First-principles data

According to r²SCAN, scandium gallium phosphide (Sc2GaP) [Cmcm] has a formation enthalpy of -1.2 eV/atom.